Computed values

1. amorphous SiO2 after drying, with exposed, strained Si and a free OH coverage of 1.4 per nm², reaction GeH4 → GeH3* + H* (with the H going to the surface's O, opening one of the surface's Si-O bonds), lateral cell area: 1.45 nm²: r²SCAN+rVV10 (remark: one patch of a glass that a learned potential made; the slab has a lower form) length of the new H-O bond in the product 0.97 Å, length of the new Ge-Si bond in the product 2.35 Å
2. a-HfO2 slab with 6.7 surface OH per nm², reaction PhCOOH → C7H5O2* + H* (by O-H scission; PhCOOH = benzoic acid), lateral cell area: 1.19 nm²: r²SCAN+rVV10 (remark: one patch of a glass that a learned potential made; other bonds change too) length of the new H-O bond in the product 0.98 Å, length of the new O-Hf bond in the product 2.26 Å